With HSE12s+SOC, we obtain for a neutral vacancy on the Ni sublattice (V_Ni) (12-fold site) in trigonal Zr3Ni4Si2 (No. 157) (supercell size: 27 atoms) a density of states within about 0.4 eV of the Fermi level of 0.558 states/eV per atom.